Simulation summary

## scission of surface-bound Al(CH₃)₃ into surface-bound Al(CH₃)₂ and CH₃ on the Al termination of θ-CuAl₂(001)
harmonic transition-state theory on rev-vdW-DF2 results
remark: this method missed its lab check on barriers
log10 k_fwd (s⁻¹) at 200 °C: 9.7
log10 k_fwd (s⁻¹) at 300 °C: 10.0
log10 k_fwd (s⁻¹) at 400 °C: 10.2
log10 of the reverse reaction rate per site in s⁻¹ at unit coverages and 300 °C: 9.7
log10 of the reactive sticking coefficient at 300 °C: 0.0

## gas-phase reaction [BMe2(OMe)]2 → 2 BMe2(OMe)
PBE0-D3(BJ) results
remark: not checked against measurements
heat of dissociation at 298 K: 22.9 kJ mol⁻¹
reaction entropy at 298 K and 1 bar: 229 J/(mol K)

## oxidation of the Si–H bond in SiH₂F-H by H₂O₂ in aqueous solution, 1 M etchant, +3 explicit H2O, multi-step oxidation
B3LYP-D4/C-PCM results
remark: this method missed its lab check
Gibbs free energy at 25 °C of the upper point relative to the lower point (points taken from the ωB97M-V barrier): 88.7 kJ mol⁻¹

## product complex of the gas-phase protolysis Mo(CH2CHCH2)Cp(CO)2 + N2H4 → Mo(CH2CHCH2)(NH2NH)(CO)2 + CpH, 2S+1 = 1
ωB97X-D3(BJ) results
S − S(separated reactants) at 298 K and 1 bar: -169.7 J/(mol K)
sum of Hirshfeld atomic charges Σq over the fragment from reactant 1: 0.01 e